Calculated properties

GaN channel with an a-Ti$_{0.9}$Al$_{0.1}$O$_{1.95}$ dielectric
functional: r2SCAN with hybrid band edges
remark: a learned potential made the glass
hole tunneling barrier: 0.929 eV

4H-SiC channel with an a-Ti$_{0.7}$Mg$_{0.3}$O$_{1.7}$ dielectric
functional: r2SCAN with hybrid band edges
remark: a learned potential made the glass
hole tunneling barrier: 2.06 eV

Pt$_3$Os on a-HfSiO$_4$
functional: r2SCAN with HSE06 band edges
remark: a learned potential made the glass; doubtful
Schottky barrier height for holes: 3.62 eV

MoSi$_2$(110)/TlBiS$_2$(10$\bar{1}$4) interface, coincidence cell 2
functional: r2SCAN+rVV10 with HSE06 band edges
remark: this method failed a lab check: a barrier's change between two metals on one substrate
Schottky barrier height for holes: 0.971 eV

Ta on a-HfO$_2$
functional: r2SCAN with HSE06 band edges
remark: a learned potential made the glass; doubtful
Schottky barrier height for holes: 4.13 eV

Nb$_4$AlC$_3$(0001)/Bi$_2$OS$_2$(001) interface
functional: r2SCAN+rVV10 with HSE06 band edges
remark: this method failed a lab check: a barrier's change between two metals on one substrate
Schottky barrier height for holes: 1.29 eV

W$_3$Rh on a-Al$_2$O$_3$
functional: r2SCAN with HSE06 band edges
remark: a learned potential made the glass; doubtful
Schottky barrier height for holes: 4.12 eV

GaN channel with an a-Ca$_{0.8}$Al$_{0.2}$O$_{1.1}$ dielectric
functional: r2SCAN with hybrid band edges
remark: a learned potential made the glass
hole tunneling barrier: 0.921 eV

GaN channel with an a-Zr$_{0.7}$Al$_{0.3}$O$_{1.85}$ dielectric
functional: r2SCAN with hybrid band edges
remark: a learned potential made the glass
hole tunneling barrier: 1.38 eV

LuPd on a-Al$_2$O$_3$
functional: r2SCAN with HSE06 band edges
remark: a learned potential made the glass; doubtful
Schottky barrier height for holes: 4.76 eV

Zr$_3$Ni on a-ZrO$_2$
functional: r2SCAN with HSE06 band edges
remark: a learned potential made the glass; doubtful
Schottky barrier height for holes: 4.23 eV

Ir$_3$Ta on a-ZrO$_2$
functional: r2SCAN with HSE06 band edges
remark: a learned potential made the glass; doubtful
Schottky barrier height for holes: 3.40 eV

HfZr on a-ZrO$_2$
functional: r2SCAN with HSE06 band edges
remark: a learned potential made the glass; doubtful
Schottky barrier height for holes: 4.19 eV

BeNi on a-HfO$_2$
functional: r2SCAN with HSE06 band edges
remark: a learned potential made the glass; doubtful
Schottky barrier height for holes: 3.96 eV

GaN channel with an a-Nd$_{0.6}$Hf$_{0.4}$O$_{1.7}$ dielectric
functional: r2SCAN with hybrid band edges
remark: a learned potential made the glass; 4f levels left out
hole tunneling barrier: 0.808 eV

amorphous Al0.8Sr0.2O1.4 on 4H-SiC
functional: r2SCAN with hybrid band edges
remark: a learned potential made the glass
hole tunneling barrier: 2.85 eV

Zr$_3$Mo on a-HfO$_2$
functional: r2SCAN with HSE06 band edges
remark: a learned potential made the glass; doubtful
Schottky barrier height for holes: 4.34 eV

GaN channel with an a-Al$_{0.6}$B$_{0.4}$O$_{0.6}$N$_{0.6}$ dielectric
functional: r2SCAN with hybrid band edges
remark: a learned potential made the glass
hole tunneling barrier: -0.105 eV

BaCo on a-ZrO$_2$
functional: r2SCAN with HSE06 band edges
remark: a learned potential made the glass; doubtful
Schottky barrier height for holes: 4.36 eV

PdV on a-Al$_2$O$_3$
functional: r2SCAN with HSE06 band edges
remark: a learned potential made the glass; doubtful
Schottky barrier height for holes: 4.01 eV

Ca3Ti on amorphous HfSiO4
functional: r2SCAN with HSE06 band edges
remark: a learned potential made the glass; doubtful
Schottky barrier height for holes: 5.02 eV

GaPt on amorphous Al2O3
functional: r2SCAN with HSE06 band edges
remark: a learned potential made the glass; doubtful
Schottky barrier height for holes: 4.04 eV

Ag(110)/Bi$_2$Se$_3$(0001) interface
functional: r2SCAN+rVV10 with HSE06 band edges
remark: this method failed a lab check: a barrier's change between two metals on one substrate
Schottky barrier height for holes: 1.29 eV

Hf$_3$Mo on a-SiO$_2$
functional: r2SCAN with HSE06 band edges
remark: a learned potential made the glass; doubtful
Schottky barrier height for holes: 5.62 eV

In$_3$Zr on a-HfO$_2$
functional: r2SCAN with HSE06 band edges
remark: a learned potential made the glass; doubtful
Schottky barrier height for holes: 3.98 eV

Ag$_3$Al on a-HfO$_2$
functional: r2SCAN with HSE06 band edges
remark: a learned potential made the glass; doubtful
Schottky barrier height for holes: 4.02 eV

AuSn(10$\bar{1}$1)/PbTe(100) interface
functional: r2SCAN+rVV10 with HSE06 band edges
remark: this method failed a lab check: a barrier's change between two metals on one substrate
Schottky barrier height for holes: 0.639 eV

Au$_3$Ca on a-ZrO$_2$
functional: r2SCAN with HSE06 band edges
remark: a learned potential made the glass; doubtful
Schottky barrier height for holes: 4.08 eV

MoTi on a-HfO$_2$
functional: r2SCAN with HSE06 band edges
remark: a learned potential made the glass; doubtful
Schottky barrier height for holes: 4.18 eV

Au$_3$Ag on a-HfO$_2$
functional: r2SCAN with HSE06 band edges
remark: a learned potential made the glass; doubtful
Schottky barrier height for holes: 3.34 eV

Al$_3$Zn on a-Al$_2$O$_3$
functional: r2SCAN with HSE06 band edges
remark: a learned potential made the glass; doubtful
Schottky barrier height for holes: 4.72 eV

4H-SiC channel with an a-Zr$_{0.6}$La$_{0.4}$O$_{1.8}$ dielectric
functional: r2SCAN with hybrid band edges
remark: a learned potential made the glass
hole tunneling barrier: 2.17 eV